α-cristobalite SiO₂(101) surface with 4.9 single silanol groups per nm², C atom (in C12H31MoN4; bonded to 3 H and C; C-C 1.53 Å; one of 3 alike) of the adsorbed product of the step O-H* + Mo(NtBu)2(NMe2)2 → O-Mo(NtBu)(NHtBu)(NMe2)2*, adsorption density 0.61 nm⁻² | PBEsol ΔSCF on r2SCAN+rVV10 geometries (remark: not checked against measurements; the product may have lower forms) | core-level C 1s binding-energy shift (relative to C bonded to 3 H and C in gaseous Mo(NtBu)2(NMe2)2): 0.05 eV